GLLB-SC gives a sheet of VReS4 (-1% biaxial strain in its plane) an effective mass of electrons of 0.52 m₀.
PBE gives HfZrSi2O8 (space group No. 119) (remark: doubtful) an effective mass of electrons of 2.15 m₀.